Simulation summary

amorphous InGaZnO4 quenched at 3 K/ps, Zn atom (bonded to 4 O; 2.73 Å from the defect) at an O vacancy (charge 0; the missing O was bonded to 3 In and 1 Zn; nearest metals In at 1.4 Å, In at 2.0 Å, In at 2.7 Å, Zn at 2.7 Å and Ga at 3.1 Å) | HSE06 on r²SCAN geometries (remark: such values missed their lab check; a learned potential made the glass; it may ionize in a larger cell) | C_Q (e²qQ/h) of ⁶⁷Zn 21.4 MHz